First-principles data

Si$_{0.5}$Ge$_{0.5}$(100)(2×1) with two H per dimer (one on each atom), etch step (*GeH)(*Si)2SiF + HF(g) → (*Si)2SiF2 + *GeH2 (HF breaking the Si-Ge dimer bond), Si site, nearest neighbors before the step: F 1.62 Å, Si 2.35 Å, Si 2.36 Å, Ge 2.46 Å, bond broken: 2.46 Å, cell area: 1.22 nm²
functional: HSE06-D3(BJ)//r²SCAN+rVV10
remark: its k-points omit Γ, so the gap may be too wide; one random arrangement of the alloy
theoretical gap of the thin slab with its surface states (before the step): 2.00 eV
highest occupied level of the slab (before the step, relative to vacuum): -5.45 eV
lowest unoccupied level of the slab (before the step, relative to vacuum): -3.45 eV
theoretical gap of the thin slab with its surface states (at the transition state): 1.97 eV
theoretical gap of the thin slab with its surface states (with the products adsorbed): 2.11 eV